Computed values

substrate-free ZrO₂ film with a thickness of 4 cation layers, cut parallel to the (111) plane of the polar Pca21 crystal, polar c axis, bare surfaces by one-shot HSE06 on r²SCAN+rVV10 orbitals and geometries (remark: not checked against measurements) → E_rel of the parent crystal (reference: bulk monoclinic P21/c) 62.4 meV per cation